Calculated properties

[a learned potential, at 300 K with vibrations, on a structure that the potential relaxed and DFT didn't] BaAu4As12 (space group Im-3): V(300 K) from an ML potential including phonons = 21.51 Å^3/atom
[a learned potential, at 300 K with vibrations, on a structure that the potential relaxed and DFT didn't] Ti3Mo2Ga3H (space group P63/mcm): V(300 K) from an ML potential including phonons = 14.37 Å^3/atom
[a learned potential, at 300 K with vibrations, on a structure that the potential relaxed and DFT didn't] Nd4N3S (space group Pm-3m): V(300 K) from an ML potential including phonons = 18.49 Å^3/atom
[a learned potential, at 300 K with vibrations, on a structure that the potential relaxed and DFT didn't] HoTcB2 (space group Pnma): V(300 K) from an ML potential including phonons = 12.51 Å^3/atom